Simulation summary

tetragonal UCs4O5 (I4/m, tetragonal) by HSE06 -> calculated E_g (direct) 3.86 eV, calculated band-gap energy (incl. SOC) 3.58 eV, calculated smallest same-k valence-to-conduction gap with SOC 3.72 eV